Calculated properties

gaseous SnCl2(NEtMe), name: dichloro(ethylmethylamido)tin by CCSD(T)//ωB97X-D3(BJ) (remark: not checked against measurements) → VIE 8.91 eV, EA_vert 2.56 eV, adiabatic electron affinity Eea 3.16 eV, anion vertical detachment energy 3.78 eV